Simulation summary

| Formula | Symmetry | Case | Functional | Result |
|---|---|---|---|---|
| HgZnSe2 | P-4m2 | Ag substituting for Zn, 1 in 8 | r2SCAN meta-GGA | length of lattice vector a 4.179 angstrom; lattice constant c 5.982 angstrom; mean dopant-site bond length (CN = 4) 2.605 angstrom; per-atom volume change ΔV/V0 0.781 % |
| HgZn3Se4 | Pmn21 | - | HSE06 hybrid DFT | computed maximum gap around the Fermi energy 1.611 eV; computed HOMO-LUMO energy gap ΔEHL 1.611 eV |